Calculated properties

AlInGa2As3Sb (Amm2), +4.5% biaxial strain in the (001) plane / HISS+SOC / calculated energy band gap 0.4 eV
Ga3AlPAs3 (Pmm2), -1.5% biaxial strain in the (001) plane / optB86b-vdW / calculated energy band gap 0.9 eV
Ti2Au (I4/mmm) / rVV10 / calculated energy band gap 0.0 eV
Bi3AsSe6 (R3m) / GW (G₀W₀@HSE06) / calculated energy band gap 0.4 eV
YPtPdIn (F-43m) / PBEsol / calculated energy band gap 0.0 eV
ZrPbO4 (I41/a) / MS-PBEl / calculated energy band gap 1.7 eV
BaAgAu2Zn (I-4m2) / HSE06 / calculated energy band gap 0.0 eV
Ca3CuSn2 (P4/mmm) / WC / calculated energy band gap 0.0 eV
Cs2Pb2I5Br (Amm2) / r2SCAN / calculated energy band gap 1.9 eV
GaAlB2P4 (Amm2), -2% biaxial strain in the (001) plane / HSE06 / calculated energy band gap 1.1 eV
ZnAsS3 (C2/m), +1.5% biaxial strain in the (001) plane, other dimensions held / DD-r2SCANH / calculated energy band gap 2.9 eV
Ni3Ag (Pmm2) / AM05 / calculated energy band gap 0.0 eV